Formula	Symmetry	Theory	Result
monoclinic AuIn₈Sn₂	C2/m, #12	r2SCAN	average Bader charge of Au -0.92 e; average Bader charge of In 0.17 e; average Bader charge of Sn -0.23 e
monoclinic Cs₂Cd₃Br₈	C2/m, #12	r2SCAN+rVV10	average Bader charge of Cs 0.86 e; average Bader charge of Cd 1.10 e; average Bader charge of Br -0.63 e
monoclinic Na₄AgAuAs₂	C2/m, #12	r2SCAN	average Bader charge of Na 0.82 e; average Bader charge of Ag -0.22 e; average Bader charge of Au -0.69 e; average Bader charge of As -1.19 e
rhombohedral Tl₄MgCl₆	R3̄c, #167	r2SCAN+rVV10	average Bader charge of Tl 0.75 e; average Bader charge of Mg 1.74 e; average Bader charge of Cl -0.79 e
Sr3Pt2Ga9	Immm	r2SCAN	average Bader charge of Sr 1.34 e; average Bader charge of Pt -1.30 e; average Bader charge of Ga -0.16 e
monoclinic C₁₀H₁₁F₃O₂S	P2₁, #4	r2SCAN+rVV10	average Bader charge of C 0.20 e; average Bader charge of H 0.12 e; average Bader charge of O -1.26 e; average Bader charge of S 1.32 e; average Bader charge of F -0.68 e
CsAg2AsO4	I-42m	r2SCAN	average Bader charge of Cs 0.84 e; average Bader charge of Ag 0.65 e; average Bader charge of As 2.75 e; average Bader charge of O -1.23 e
Al3C	R-3m	r2SCAN	average Bader charge of Al 1.08 e; average Bader charge of C -3.23 e
C28H24Cl2CuN16O8	P-1	r2SCAN+rVV10	average Bader charge of Cu 1.18 e; average Bader charge of C 0.27 e; average Bader charge of O -1.05 e; average Bader charge of N -0.58 e; average Bader charge of H 0.11 e; average Bader charge of Cl 3.29 e
hexagonal Na₃Sb	P6₃/mmc, #194	r2SCAN+rVV10	average Bader charge of Na 0.78 e; average Bader charge of Sb -2.33 e
orthorhombic YNi₂Zn₅	Immm, #71	r2SCAN	average Bader charge of Y 1.71 e; average Bader charge of Ni -0.75 e; average Bader charge of Zn -0.04 e
tetragonal ordered Mg₀.₂₅Hg₀.₅Cd₀.₂₅S	I4̄2m, #121	r2SCAN+rVV10	average Bader charge of Mg 1.67 e; average Bader charge of Hg 0.59 e; average Bader charge of Cd 0.94 e; average Bader charge of S -0.95 e